Compound; Space group; Case; Method; Remark; Surface energy [J/m2]
ZrNiSi2; Pmn21; (100) surface, 5.8 Å film; DFT (PBE); -; 1.41
Zn4SSe2Te; P3m1; (11-20) surface, 10.0 Å film; DFT (PBEsol); -; 0.28
hcp Lu; -; (11-20) facet, 8.6 Å thick film; WC; doubtful: it includes the strain energy of another functional's geometry; 1.40
In2Al5; R-3m, rhombohedral; (11-20) facet, 7.7 Å thick film; optB88-vdW; doubtful: it includes the strain energy of another functional's geometry; 0.56